Calculated properties

[r2SCAN] CsTl₂InCl₆ [R3], lattice parameters set to CsK₂InCl₆ values (remark: without LO-TO splitting): highest phonon wavenumber at q = 0 (without LO–TO splitting) = 270 1/cm
[PBEsol] ZrPtNiZn [I4̄m2] (remark: without LO-TO splitting): highest phonon wavenumber at q = 0 (without LO–TO splitting) = 206 1/cm